Computed values

Task: estimate the HSE06 result for Ba4Ra2As3I3 (P-1, No. 2).
Answer: formation energy -1.7 eV/atom

Task: estimate the HSE06 result for HfRh2Fe (P4/mmm, No. 123) (remark: not the ground state).
Answer: density of states within about 0.2 eV of the Fermi level 0.230 states/eV per atom, spin polarisation near the Fermi level -61.52 % and largest spin moment on one atom 3.466 μB

Task: estimate the SCAN+rVV10 result for PtTa2S3Se3 (P3m1).
Answer: volume 21 Å³/atom

Q: What does PBEsol+U give for CuBiO2 (C2/m, No. 12) (remark: doubtful)?
A: The hole mass (harmonic mean over directions) is 2.396 m_e.